PdRb2I6 (111) in Fm-3m, 6.4 Å thin film / HSE06 / theoretical smallest direct gap 1.228 eV
Mg3N2 (10-10) in P63/mmc, 9.0 Å thin film / vdW-DF-cx / ionization potential 3.47 eV
Ba3Ti2PbO9 in Amm2, neutral Ba vacancy (site 1 of 2), 30-atom cell / PBEsol / mean outward shift of the defect site's first shell of neighbours 0.098 Å / largest shift of a host atom 0.223 Å
CaSb2S4 in P1, neutral Ca-on-Sb antisite (site 2 of 4), 28-atom cell, from the pure elements / LDA (remark: doubtful: it includes the strain energy of another functional's geometry) / formation energy -3.43 eV
Sr3In4Ga2 in C2/m / HSE06 / density of states within about 0.2 eV of the Fermi level 0.305 states/eV per atom
Al2CuNiLa (100) in P4/nmm, 8.4 Å thin film / optB86b-vdW / density of states within about 0.2 eV of the Fermi level 0.723 states/eV per atom
BaSbAs in P3m1 / r2SCAN / density of states within about 0.2 eV of the Fermi level 0.182 states/eV per atom / mean Fermi velocity 6.066 10⁵ m/s
InWO4 in P21/c, N substitutional on O (2-fold site), 1 of 16 replaced / HSE06 / density of states within about 0.4 eV of the Fermi level 0.249 states/eV per atom
AlAuNiHf (10-10) in P-3m1, 7.3 Å thin film / MACE-MPA-0 (machine-learned potential) / surface energy 1.87 J/m²
Ni6MnCr in P4/mmm, neutral Ni vacancy (next to 4 Cr and 8 Ni), supercell of 32 atoms / r2SCAN / density of states within about 0.4 eV of the Fermi level 0.918 states/eV per atom / spin polarisation near the Fermi level 10.46 % / net spin moment of the cell 34.49 μB / largest spin moment on one atom 3.664 μB
Au5Ni (100) in C2/m, 4.4 Å thin film / EAM (force field) (remark: doubtful: the cell's symmetry or starting geometry may have kept it from a lower structure) / surface energy 1.21 J/m²
NbTa2Sb in P42/mmc, Cr substitutional on Nb, 1 of 8 replaced / PBEsol / density of states within about 0.4 eV of the Fermi level 0.507 states/eV per atom
VRbBr3 (10-10) in P63/mmc, 19.0 Å thin film / HSEsol / ionization potential 4.62 eV
Pt2Sn3 in P63/mmc, Ru substituting for Sn (10-fold site), 5.56% Ru / r2SCAN / lattice constant a 4.331 Å / lattice constant c 13.12 Å / mean distance from the doped site to its 10 nearest neighbours 2.973 Å / change in volume per atom -1.343 %
ZnLiRbO2 in C2/m / TM (remark: doubtful: it includes the strain energy of another functional's geometry) / formation energy -1.58 eV per atom
Cs3IrF6 in C2/m, (010) surface, 6.4 Å film / PBEsol / ionization potential 3.10 eV